K3LuI6 (C2) / HSE / calculated direct band gap 4.85 eV